Calculations on C2Si3 (No. 8) (uniaxial [100] strain of -1.2%) with revPBE yield a mean density of states in a window of roughly ±0.2 eV centred on E_F of 0.120 states/eV per atom.